Computed values

| formula | space group | case | functional | remark | result | expt. |
|---|---|---|---|---|---|---|
| ScCuSnS3 | P21/m | neutral Sn interstitial, 36-atom cell | hybrid DFT (HSE06) | doubtful: the cell, or its vacuum, may be too small for this result | calculated widest gap in the density of states around EF 0.604 eV; calculated E_gap (HOMO-LUMO) 0.604 eV | - |
| Ba2Ag4Bi3Sb | C222 | Pb substituting for Bi (5-fold site), 1 in 9 | PET-OMat-S (machine-learned potential) | - | substitution energy 0.50 eV | - |
| CuTa2O6 | P-1 | - | DFT-PBEsol | not the ground state | calculated band gap 0.22 eV | CuTa2O6 (phase not stated): band gap 2.4 eV |
| ZrVO4 | C2/m | neutral oxygen vacancy (Vac(O)) (site 1 of 4), 36-atom cell | DFT (r2SCAN) | - | net spin magnetisation per cell 8 μB; highest spin moment of any atom 1.432 μB | - |